Computed values

We ran r²SCAN+D4 on the (10-2) face of monoclinic ZrTe2Se (P2_1/m) and found that its surface energy is 0.2 J/m².
When the (01-12) surface of RaSnF6 (R-3) is calculated with DFT-r2SCAN, the surface energy is 0.4 J/m².
When the (110) surface of MoReSi2 (P21) is calculated with DFT-r2SCAN, the surface energy is 2.4 J/m².
When the (001) face of monoclinic Sc6O4Se5 (C2/m) is calculated with r²SCAN+rVV10, the surface energy is 0.7 J/m².
We ran r²SCAN+U on the (20-1) surface of LaCuO3 (C2/c) and found that its surface energy is 0.8 J/m².
When the (0001) face of trigonal LiPd2Be15 (P3m1) is calculated with DFT-r2SCAN, the surface energy is 1.9 J/m².
When the (0001) surface of Cs2NaCoPd3Te6 (R-3m) (no spin) is calculated with DFT-r2SCAN, the surface energy is 0.2 J/m².
We ran r²SCAN+rVV10 on the (100) face of monoclinic ordered KMg2BiTe0.5Se0.5 (P2_1) and found that its surface energy is 0.5 J/m².
We ran r²SCAN+rVV10 on the (01-13) surface of Sn3SbAs2 (P-3m1) and found that its surface energy is 0.6 J/m².
When the (11-20) face of hexagonal HfTa2As2Se (P-6m2) is calculated with DFT-r2SCAN, the surface energy is 1.5 J/m².
When the (010) face of orthorhombic ZrSn2O6 (Cmmm) is calculated with DFT-r2SCAN, the surface energy is 1.2 J/m².
When the (11-20) face of rhombohedral Pr2Zn4AsSe3S2 (R3m) is calculated with DFT-PBEsol, the surface energy is 0.6 J/m².
We ran r²SCAN+rVV10 on the (0001) face of rhombohedral MgGe2P2Cl2 (R-3m) and found that its surface energy is 0.1 J/m².
When the (21-31) face of hexagonal TiCoB (P-62m) (spin polarization neglected) is calculated with DFT-r2SCAN, the surface energy is 3.2 J/m².
We ran DFT-r2SCAN on the (001) face of tetragonal KZn4As2P (P4/mmm) (another termination) (remark: may be polar) and found that its surface energy is 0.7 J/m².
We ran DFT-r2SCAN on the (01-12) face of trigonal ScMo2C2H (P-3m1) and found that its surface energy is 1.8 J/m².
When the (001) face of tetragonal Li2MgMn3GeAs2 (P4/nmm) is calculated with DFT-r2SCAN, the surface energy is 0.4 J/m².
We ran DFT-r2SCAN on the (001) face of orthorhombic Na2Cd3SnO6 (Fddd) and found that its surface energy is 0.8 J/m².
We ran DFT-r2SCAN on the (01-1) surface of Ba3TeO6 (P-1) (remark: perhaps lowered by a distortion) and found that its surface energy is 0.8 J/m².
When the (001) face of orthorhombic BaMgPt2O6 (C222_1) is calculated with DFT-r2SCAN, the surface energy is 0.9 J/m².
We ran DFT-r2SCAN on the (111) face of monoclinic ferrous tungstate (P2/c) and found that its surface energy is 0.6 J/m².
When the (010) surface of HgZn2Te3 (Cc) is calculated with DFT-r2SCAN, the surface energy is 0.2 J/m².
We ran r²SCAN+rVV10 on the (11-20) face of NiAs-type beryllium telluride and found that its surface energy is 0.2 J/m².
We ran DFT-r2SCAN on the (112) surface of Cr2SiO5 (I41/amd) and found that its surface energy is 1.9 J/m².